Computed values

The (001) facet of Ba$_{2}$MnO$_{4}$ (I4/mmm, no. 139) (13.1-Å-thick slab) was studied in HSE06 (remark: not the ground state; doubtful), where its EA equals 3.27 eV.